Calculated properties

Task: estimate the PBEsol+D3(BJ) result for trigonal MgCdS₂ (P3m1, No. 156).
Answer: computed widest gap near the Fermi level 1.997 eV and computed gap between filled and empty levels 1.997 eV

Task: estimate the r2SCAN+SOC result for the (010) surface of La4Bi2AsN2 (C2/m) (4.2 Å film) (remark: doubtful: it includes the strain energy of another functional's geometry).
Answer: surface energy 0.7 J/m²